First-principles data

With r²SCAN, we obtain for InGa2AlN2Sb2 (Pm, monoclinic) an electronic DOS in a window of about ±0.2 eV centered on the Fermi energy of 0.274 states/eV per atom.

Calculations on LiAg4H5 (I4/m, tetragonal) with GGA-PBEsol yield an electronic DOS in a window of about ±0.2 eV centered on the Fermi energy of 0.074 states/eV per atom, a VRH shear modulus G of 19.14 GPa, a modulus of elasticity (Hill average) of 52.49 GPa, a second-order elastic constant C11 of 78.81 GPa, a second-order elastic constant C12 of 52.96 GPa and a second-order elastic constant C13 of 67.85 GPa.

Calculations on GdSnAl3 (I4mm, tetragonal) with GGA-PBEsol yield an electronic DOS in a window of about ±0.2 eV centered on the Fermi energy of 0.714 states/eV per atom, a spin polarization near the Fermi level of -15.52 %, a second-order elastic constant C11 of 75.36 GPa, a second-order elastic constant C12 of 67.08 GPa, a second-order elastic constant C13 of 54.45 GPa and a second-order elastic constant C33 of 86.02 GPa.

Calculations on MgCu3B (Pm-3m, cubic) (cell parameters taken from MgNi3B) with r²SCAN yield an electronic DOS in a window of about ±0.2 eV centered on the Fermi energy of 0.289 states/eV per atom, a ħω_p (directional average) of 5.300 eV and a direction-averaged resistivity scaling figure of merit (ρ_0λ) of 12.89 10⁻¹⁶ Ω m².

Calculations on Mg2Sc2Zr (I4/mmm, tetragonal) with r²SCAN yield an electronic DOS in a window of about ±0.2 eV centered on the Fermi energy of 0.782 states/eV per atom, a ħω_p (directional average) of 3.358 eV, a ħω_p,ab of 3.872 eV, a c-axis Drude plasma frequency of 1.961 eV, a direction-averaged resistivity scaling figure of merit (ρ_0λ) of 17.13 10⁻¹⁶ Ω m² and a basal-plane ρλ of 13.26 10⁻¹⁶ Ω m².

With GGA-PBEsol, we obtain for Ti3Sn (Pmmn, orthorhombic) (cell parameters taken from Ti3Al) an electronic DOS in a window of about ±0.2 eV centered on the Fermi energy of 0.996 states/eV per atom.

Calculations on BaGeF (R-3m, rhombohedral) with rev-vdW-DF2 yield an electronic DOS in a window of about ±0.2 eV centered on the Fermi energy of 0.108 states/eV per atom.

Calculations on Rh3Zn2Sb (P-3m1, trigonal) (+1% strain applied along the [11-20] axis) with HSE06 yield an electronic DOS in a window of about ±0.2 eV centered on the Fermi energy of 0.328 states/eV per atom, an E(ε) − E(0) of 0.935 meV per atom and a longitudinal stress in uniaxial tension (+) or compression (−) of 2.080 GPa.

With SOGGA, we obtain for YTiInGa (F-43m, cubic) (remark: not the ground state) an electronic DOS in a window of about ±0.2 eV centered on the Fermi energy of 1.069 states/eV per atom, an average Fermi velocity of 2.349 10⁵ m/s, a spin polarization near the Fermi level of 52.96 % and a highest spin magnetic moment among all atomic sites of 0.668 Bohr magnetons.

With GGA-PBEsol, we obtain for Au2NiIn (I4/mmm, tetragonal) an electronic DOS in a window of about ±0.2 eV centered on the Fermi energy of 0.479 states/eV per atom, an average Fermi velocity of 7.824 10⁵ m/s, a ħω_p (directional average) of 7.084 eV, a ħω_p,ab of 7.027 eV, a c-axis Drude plasma frequency of 7.194 eV and a direction-averaged resistivity scaling figure of merit (ρ_0λ) of 7.946 10⁻¹⁶ Ω m².

Calculations on Sc2SbBi (P63/mmc, hexagonal) (under biaxial strain of +0.5% in the (0001) plane) with rSCAN yield an electronic DOS in a window of about ±0.2 eV centered on the Fermi energy of 0.189 states/eV per atom.

With rSCAN, we obtain for TiCu2Al3 (P4/mmm, tetragonal) an electronic DOS in a window of about ±0.2 eV centered on the Fermi energy of 0.360 states/eV per atom.